Simulation summary

DFT-HSE06 run on La2 O3 Y1 in #164 finished: calculated band gap = 0.00 eV
DFT-HSE06 run on Li5AuCu4 in Cmmm finished: calculated band gap = 0.00 eV
LDA+SOC run on Ni2 Pt3 in #12 finished: calculated band gap = 0.00 eV
r²SCAN+rVV10 run on Ge1 S6 Sc2 Si1 in #146, using the Sc2SiGeSe6 cell parameters finished: calculated band gap = 1.59 eV
r²SCAN+D3(BJ) run on As1 Ga4 P2 Sb1 in #156 finished: calculated band gap = 0.00 eV
DFT-r2SCAN run on Zn7S3SeTe3 in R3m finished: calculated band gap = 0.78 eV
DFT-HSE06 run on SrNb2Au2 in I4/mmm finished: calculated band gap = 0.00 eV
DD-r²SCANH run on Cs2Mg2AsSb in P4mm finished: calculated band gap = 1.87 eV
DFT-r2SCAN run on Hg1 Na2 Se2 in #139, +0.8% biaxial strain parallel to (001) finished: calculated band gap = 1.49 eV
DFT-HSE06 run on In2B2PAs3 in Cm finished: calculated band gap = 0.46 eV
DFT-r2SCAN run on Pd2 Ta1 in #71, -2.25% biaxial strain parallel to (100) finished: calculated band gap = 0.00 eV
optB86b-vdW run on Mg2TaPt3 in P4/mmm finished: calculated band gap = 0.00 eV
sX-LDA run on Hf1 N3 Nb1 Ti1 in #107 finished: calculated band gap = 0.00 eV
DFT-r2SCAN run on β-MoGe2, -2.4% axial strain in the [100] direction finished: calculated band gap = 0.00 eV [measured: unstrained MoGe2 (phase not stated): band gap 0 eV (metallic, no gap)]
DFT-r2SCAN run on Rh5Pt in Cmmm finished: calculated band gap = 0.00 eV
DFT-HSE06 run on LaRu2P2 in I4/mmm finished: calculated band gap = 0.00 eV [measured: band gap 0 eV (a metal, no gap)]